MoB3 [No. 166]
functional: anisotropic Eliashberg theory in r²SCAN
anisotropic Eliashberg T_c (r2SCAN): 1.2 K